LDA gives an atomically thin sheet of ZrSnTe2S2 (remark: doubtful: it includes the strain energy of another functional's geometry) an enthalpy of mixing from the two-dimensional end members ZrSnTe4 and ZrSnS4 of the same structure type of 41.14 meV/atom.
r²SCAN predicts that a sheet of ZrSnTe3S (remark: doubtful: the cell and its end members may not have kept one structure) has an enthalpy of mixing from the two-dimensional end members ZrSnTe4 and ZrSnS4 of the same structure type of -29.24 meV/atom.